{"compound": "LaTa4O12", "space_group": "Im-3m", "method": "r²SCAN", "remark": "the magnetic order is undecided", "highest magnetic moment on any atom [μB]": 0.09, "μ0M [T]": 0.05, "magnitude of the spin polarisation P at the Fermi energy [%]": 74, "FM stabilisation energy against the most favourable competing order [meV per magnetic atom]": 3}
{"compound": "Zr3TiO8", "space_group": "I-42m", "method": "r2SCANh", "electronic contribution to the dielectric constant": 4.97, "min ω_opt(Γ) [cm⁻¹]": 106, "highest zone-centre vibrational frequency including the LO shift [cm⁻¹]": 814}